Computed values

Task: estimate the PBEsol result for the (001) surface of TiO2 (Pnma) (13.5 Å film).
Answer: calculated energy gap 2.7 eV
In experiments on bulk TiO2 (phase not stated), the band gap is 3.03 eV (0 K, direct).

Task: estimate the WC result for NbTa5Sb2 (P-4m2, No. 115).
Answer: calculated energy gap 0.0 eV

Q: What does PBEsol give for a CoScSi(010) slab (Pnma, No. 62) (4.0-Å-thick slab)?
A: The calculated energy gap is 0.0 eV.

Task: estimate the r2SCAN+D4 result for CaIn2P2 (P63/mmc).
Answer: calculated energy gap 0.9 eV